Computed values

Formula; System; Method; Remark; log10 of the uptake selectivity for Mo(110) over Si3N4 (ratio of rates) at 150 °C; log10 of the uptake selectivity for Mo(110) over Si3N4 (ratio of rates) at 250 °C; log10 of the uptake selectivity for Mo(110) over Si3N4 (ratio of rates) at 350 °C
clean Mo(110) vs. a-Si3N4, σ(NH2) = 4.3 nm⁻², σ(NH) = 4.3 nm⁻²; "initial uptake of tricarbonyl(cycloheptatriene)molybdenum after the inhibitor aniline (100 Pa; a full layer wherever it stays), precursor partial pressure 10 Pa"; transition-state theory on r2SCAN+rVV10 (no better than guessing on published processes); "this method missed its lab check on sticking probabilities; first steps on ideal surfaces, not a film's selectivity; one patch of a glass that a learned potential made; the slab has a lower form; this approach missed its lab check on selectivity; uptake on Mo(110) is rough"; -8.0; -7.0; -6.6